[DFT (r2SCAN)] ordered Cd0.5Zn0.5Au (#123): formation energy = -0.17 eV per atom
[DFT-LDA] SnGe3Se3Te (#6) (remark: doubtful: it includes the strain energy of another functional's geometry): formation energy = -0.17 eV per atom
[OFR2] LaTaO4 (Cmc21) (remark: doubtful: it includes the strain energy of another functional's geometry): formation energy = -3.35 eV per atom
[DFT (r2SCAN)] ZrPdNiSi2 (#119): formation energy = -0.80 eV per atom
[PBEsol+D3(BJ)] KAlSi (#187): formation energy = 0.00 eV per atom
[rMS-RPBEl] Ti2Rh4Ni2B (#139) (remark: doubtful: it includes the strain energy of another functional's geometry): formation energy = -0.66 eV per atom
[r2SCAN+D3(BJ)] Bi4Se4ICl3 (#8): formation energy = -0.74 eV per atom
[DFT (r2SCAN)] La2Cu3Si (#25): formation energy = -0.39 eV per atom